First-principles data

Crystal  System  Functional  Remark  Interatomic force constant along the bond axis, from the Cartesian Hessian [eV/Å²]
clean (111) surface of iridium  band of the C-C stretch of CH3 bonded to C (2 modes per cell) at the reacting site after the step ZnEt2 → ZnEt* + Et*, supercell cross-section 1.0 nm²  r2SCAN+rVV10  noisy force constants; the product may have lower forms  18.5